First-principles data

crystal; system; functional; remark; overall barrier (largest rise from any state to a later one, desorption included) [eV]
α-quartz SiO2(10-10) with 7.6 vicinal silanols per nm²; "etch step (*O)SiF3 + HF(g) + NH3(g) → *OH + NH3(g) + SiF4(g) (HF breaking the last Si-O back bond, with NH3 as the proton's relay; once the site has reacted with 2 HF), periodic slab with a lateral area of 1.31 nm²"; r2SCAN+rVV10; "this method missed its lab check on barriers; a better way to the gas may need less; a higher saddle may lie on the way; a proton is already shared or passed in the adsorbed state"; 1.74